{"compound": "amorphous SiO2 surface bearing 4.1 OH groups per nm²", "system": "(cyclopentadienyl)tris(dimethylamido)hafnium adsorbed on a full inhibitor layer of butanoic acid (bound by nPrCOOH + OH* → C4H7O2* + H2O; 3.4 per nm²), less one molecule per cell,, 1.45 nm² supercell, gas pressure 10 Pa", "method": "transition-state theory on rev-vdW-DF2//r²SCAN+rVV10", "remark": "not checked against measurements; one patch of a glass that a learned potential made; the slab has a lower form; with estimated vibrations", "log10 of the equilibrium site occupancy (fraction of sites) by the intact molecule at 250 °C, neglecting reactions": -5.5}